{"compound": "TiPt8", "space_group": "I4/mmm", "method": "DFT-LDA", "density of electronic states g(E) within roughly 0.4 eV on either side of the Fermi level [states/eV per atom]": 0.843}
{"compound": "ZrFe", "space_group": "Pm-3m", "system": "H_{i}× defect, 32-atom supercell", "method": "r²SCAN", "max. displacement of host atoms [Å]": 0.104}
{"compound": "ordered GaP0.5Sb0.5", "space_group": "I-42d", "method": "r2SCAN+D3(BJ)", "volume [A^3/atom]": 23.8}
{"compound": "Pu", "space_group": "Fddd", "system": "(110) surface, 10.3 Å film", "method": "PBEsol+SOC", "density of electronic states g(E) within roughly 0.2 eV on either side of the Fermi level [states/eV per atom]": 2.326}
{"compound": "SrZrAs2O8", "space_group": "C2/m", "method": "DFT-LDA", "volume [A^3/atom]": 14.3}
{"compound": "1T-PdSe2", "system": "Sn_{Pd} defect, 1/9 substitution", "method": "r2SCAN+rVV10", "cell length a [Å]": 3.760, "c-axis lattice parameter [Å]": 5.042, "mean dopant–neighbour distance over the 6 closest atoms [Å]": 2.659, "ΔV/V (per-atom volumes) [%]": 3.237}
{"compound": "CdZn5S4Se2", "space_group": "Pm", "system": "Bi substituting for Se (site 1 of 2), 1 in 4", "method": "RS-DDH", "theoretical largest gap near E_F [eV]": 0.443, "theoretical HOMO-LUMO gap [eV]": 0.000}
{"compound": "InAlSe3", "space_group": "Cmc2_1", "method": "rev-vdW-DF2", "heat of formation [eV atom⁻¹]": -0.68}
{"compound": "MgCd2SSe2", "space_group": "P3m1", "method": "PET-OMat-S (machine-learned potential)", "bulk modulus B_0 [GPa]": 63}
{"compound": "NaBi2TaO6", "space_group": "R3", "system": "Mo_{Ta} defect, 1/4 substitution", "method": "r²SCAN", "net spin magnetic moment per cell [μB]": 1}
{"compound": "SnPt2O6", "space_group": "C2/m", "method": "rVV10", "bulk modulus B_0 [GPa]": 84}
{"compound": "(100) La4Sn2O surface", "space_group": "I4/mmm", "system": "7.2 Å thick film", "method": "r²SCAN", "theoretical band gap E_g [eV]": 0.00}
{"compound": "(110) CaNbRh2 surface", "space_group": "P4/mmm", "system": "11.1 Å thick film", "method": "r2SCAN+D3(BJ)", "E_vac − E_F [eV]": 3.52}
{"compound": "Sc4TlIn3Se8", "space_group": "R-3m", "method": "evGW@r2SCAN", "theoretical band gap E_g [eV]": 0.71}
{"compound": "Rb2SnBrCl5", "space_group": "I4mm", "method": "r²SCAN", "volume [A^3/atom]": 30.3}
{"compound": "InSe3", "space_group": "P1", "system": "sheet, 1 layer", "method": "HISS", "theoretical direct band gap [eV]": 2.298}
{"compound": "Hf2TiO6", "space_group": "P4_2/mnm", "method": "GGA-PBEsol", "remark": "without LO-TO splitting", "highest optical phonon frequency at Γ [cm-1]": 791}
{"compound": "La3Pt2CuIn3", "space_group": "P31m", "system": "Sr substituting for La, 1 in 9", "method": "HSE", "density of electronic states g(E) within roughly 0.4 eV on either side of the Fermi level [states/eV per atom]": 0.463}
{"compound": "Mg3Pt4Zn", "space_group": "I4/mmm", "system": "neutral Zn vacancy, 32-atom cell, from the pure elements", "method": "MACE-MPA-0 (machine-learned potential)", "formation energy E_f [eV]": 1.92}
{"compound": "Heusler NbRu2Al", "system": "Ag_{Al} defect, 12.5% Ag-doped", "method": "r²SCAN", "cell length a [Å]": 6.167, "mean dopant–neighbour distance over the 8 closest atoms [Å]": 2.743, "ΔV/V (per-atom volumes) [%]": 0.610}
{"compound": "ordered FeSi1.75Ge0.25", "space_group": "Imm2", "method": "r²SCAN", "bulk modulus B_0 [GPa]": 145}
{"compound": "RhIn5", "space_group": "I4/mcm", "system": "Rh_{i}× defect, 24-atom simulation cell, In-rich chemical potentials", "method": "GGA-PBEsol", "remark": "doubtful", "formation energy E_f [eV]": 0.42}
{"compound": "SrRh2SiAs", "space_group": "I4mm", "system": "H_{i}× defect, 25-atom supercell", "method": "GGA-PBEsol", "density of electronic states g(E) within roughly 0.4 eV on either side of the Fermi level [states/eV per atom]": 0.521}
{"compound": "Nb2FeB2", "space_group": "P4/mbm", "system": "Pt_{Fe} defect, 1/6 substitution", "method": "r²SCAN", "density of electronic states g(E) within roughly 0.4 eV on either side of the Fermi level [states/eV per atom]": 0.395, "spin polarization near the Fermi level [%]": 8.13, "net spin magnetic moment per cell [μB]": 10.86, "highest spin magnetic moment among all atomic sites [μB]": 2.320}
{"compound": "(11-20) YCr2O6 surface", "space_group": "P-31m", "system": "9.8 Å thick film", "method": "r²SCAN", "valence band maximum below the vacuum level [eV]": 5.80}
{"compound": "Sc3PdNi2", "space_group": "P4/mmm", "system": "(110) surface, 9.0 Å film", "method": "WC", "E_vac − E_F [eV]": 2.99}
{"compound": "YCu2Ga2", "space_group": "I4/mmm", "system": "V_{Y}× defect, 25-atom supercell", "method": "r²SCAN", "average nearest-neighbor outward relaxation at the defect site [Å]": 0.005, "max. displacement of host atoms [Å]": 0.084}
{"compound": "Ca3Ag2Zn", "space_group": "P4/mmm", "system": "(101) surface, 13.8 Å film", "method": "DFT-LDA", "density of electronic states g(E) within roughly 0.2 eV on either side of the Fermi level [states/eV per atom]": 0.624}
{"compound": "(001) marcasite-type NiSe2 surface", "space_group": "Pnnm", "system": "9.1 Å thick film", "method": "DFT-LDA", "density of electronic states g(E) within roughly 0.2 eV on either side of the Fermi level [states/eV per atom]": 0.716}
{"compound": "Sc3Sb2S", "space_group": "P-3m1", "system": "V_{Sb}× defect, 24-atom supercell", "method": "r2SCAN+rVV10", "density of electronic states g(E) within roughly 0.4 eV on either side of the Fermi level [states/eV per atom]": 0.429}
{"compound": "(010) PdNiGeSi surface", "space_group": "Pmc2_1", "system": "5.9 Å thick film", "method": "PET-OMat-S (machine-learned potential)", "surface formation energy [J m-2]": 1.37}
{"compound": "Zr6VSb2", "space_group": "P31m", "system": "Si substituting for Sb, 1 in 6", "method": "MS-PBEl", "remark": "doubtful: it includes the strain energy of another functional's geometry", "substitutional energy [eV]": 0.40}